Calculated properties

r2SCAN+D3(BJ) gives In_Mg (next to 3 Bi and 3 Sb) in Mg3SbBi (space group P3m1) (1-in-18 doping, with -0.8% equibiaxial strain parallel to (0001)) a ΔE_sub of 1.11 eV.

rev-vdW-DF2 predicts that In_Ge (next to 1 Ge and 3 Si) in Ge2Si3 (space group C2/m) (substituted fraction x = 1/12) (remark: doubtful: it includes the strain energy of another functional's geometry) has a ΔE_sub of 1.04 eV.

PET-OMat-S (machine-learned potential) gives As substituting for Si (next to 1 Nb, 5 Pt and 2 Si) in NbPt2Si3 (space group Pmc21) (1 in 12) a ΔE_sub of 0.69 eV.

r²SCAN gives Ge_As in TaNbAsP (space group Imm2) (substituted fraction x = 1/9) a ΔE_sub of 1.14 eV.

GGA-PBE predicts that N_S in CdI2-type HfS2 (1-in-18 doping, with +1.6% equibiaxial strain parallel to (0001)) (remark: doubtful: it includes the strain energy of another functional's geometry) has a ΔE_sub of 1.45 eV.

PET-OMat-S (machine-learned potential) predicts that Mg_Sc in ScGe2SbTe5 (space group P3m1) (substituted fraction x = 1/4) (remark: doubtful: it includes the strain energy of another functional's geometry) has a ΔE_sub of 1.52 eV.

GGA-PBEsol predicts that Sb_Te (site 5 of 6) in Hg2ZnTe3 (space group P1) (substituted fraction x = 1/12) has a ΔE_sub of 0.91 eV.

PET-MAD-S 1.6 (machine-learned potential) predicts that La_Sr in Sr2TiNbO6 (space group I4/m) (substituted fraction x = 1/6) has a ΔE_sub of -0.12 eV.

GGA-PBE gives B_Si in Ge5Si (space group P3m1) (substituted fraction x = 1/4) a ΔE_sub of 1.03 eV.

RPBE predicts that Cr_V in C15 ZrV2 (substituted fraction x = 1/16) (remark: doubtful: it includes the strain energy of another functional's geometry) has a ΔE_sub of -0.22 eV.

GGA-PBE gives Si_Ga (site 1 of 3) in Ga7Te10 (space group R32) (substituted fraction x = 1/14) a ΔE_sub of 1.56 eV.

LDA predicts that N_S in zinc-blende ZnS (substituted fraction x = 1/16) (remark: doubtful) has a ΔE_sub of 2.32 eV.

SevenNet-l3i5 (machine-learned potential) predicts that Cd_Al (site 2 of 2) in InAlN2 (space group P3m1) (substituted fraction x = 1/8) has a ΔE_sub of 4.18 eV.

PBE+D3(BJ) predicts that As_S (next to 3 Ti) in TiMoS4 (space group P-6m2) (substituted fraction x = 1/16) has a ΔE_sub of 2.19 eV.

GGA-PBEsol gives In substituting for Si in Ge3Si (space group Pmn21) (1 in 8) a ΔE_sub of 0.70 eV.

GGA-PBE predicts that Sb_Sn (8-fold site) in shandite-type Ni3Sn2S2 (space group R-3m) (substituted fraction x = 1/8) (remark: doubtful: it includes the strain energy of another functional's geometry) has a ΔE_sub of 0.35 eV.

LDA predicts that Al substituting for Hg in LaHg (space group P4/mmm) (under +3% of biaxial strain in the (001) plane, 1 in 16) (remark: doubtful: it includes the strain energy of another functional's geometry) has a ΔE_sub of 0.61 eV.

r2SCAN+rVV10 predicts that Cl_O (3-fold site) in SrAg4PbO4 (space group C2) (substituted fraction x = 1/12) (remark: doubtful: it includes the strain energy of another functional's geometry) has a ΔE_sub of 1.51 eV.

GGA-PBEsol predicts that Sn_Sc in ScIn2AlO6 (space group R3) (substituted fraction x = 1/4) has a ΔE_sub of 5.86 eV.

WC gives Si_C in diamond (C) (substituted fraction x = 1/32) (remark: doubtful: it includes the strain energy of another functional's geometry) a ΔE_sub of 3.88 eV.

MACE-MPA-0 (machine-learned potential) gives O_C in HfZrC2 (space group R-3m) (substituted fraction x = 1/14) a ΔE_sub of -4.12 eV.

r²SCAN predicts that In_Si in SnSiC2 (space group R3m) (substituted fraction x = 1/7) (remark: doubtful: it includes the strain energy of another functional's geometry) has a ΔE_sub of 2.27 eV.

r²SCAN gives Ce_In in corundum-type In2O3 (space group R-3c) (substituted fraction x = 1/12) (remark: doubtful: it includes the strain energy of another functional's geometry) a ΔE_sub of -4.27 eV.

SevenNet-l3i5+D3(BJ) (machine-learned potential) predicts that Zn_Ga (site 1 of 4) in Ga4Se3S (space group P3m1) (substituted fraction x = 1/16) has a ΔE_sub of 0.70 eV.

GGA-PBEsol gives Nb_Ti (site 3 of 3) in Ti3Ta3Al2C4 (space group P3m1) (substituted fraction x = 1/12) a ΔE_sub of 0.46 eV.

GGA-PBEsol gives Mo_Nb in Li2TaNbO6 (space group R3) (substituted fraction x = 1/4) a ΔE_sub of 3.28 eV.

PBEsol+D3 gives S_N (next to 2 Al and 2 Ga) in GaAl2N3 (space group P2) (substituted fraction x = 1/12) (remark: doubtful: it includes the strain energy of another functional's geometry) a ΔE_sub of 3.13 eV.

WC gives Mo_Ti in Ti2HfCN2 (space group P-3m1) (substituted fraction x = 1/8) (remark: doubtful: it includes the strain energy of another functional's geometry) a ΔE_sub of 2.23 eV.

GGA-PBEsol gives Si_N in YN (space group P63/mmc) (substituted fraction x = 1/24) a ΔE_sub of 5.73 eV.

GGA-PBEsol gives Se_Sb in LiCaSb (space group P4/nmm) (1 in every 8, with +1% equibiaxial strain parallel to (001) in the ordered crystal's frame) a ΔE_sub of -0.44 eV.

revPBE+D3(BJ) predicts that Sn_Sb in SrCuSb (space group P63/mmc) (substituted fraction x = 1/8) (remark: doubtful: it includes the strain energy of another functional's geometry) has a ΔE_sub of 0.81 eV.

PBE+D3 predicts that In substituting for Pb in Li4Au2GaPb (space group R3m) (1 in 4) has a ΔE_sub of -0.49 eV.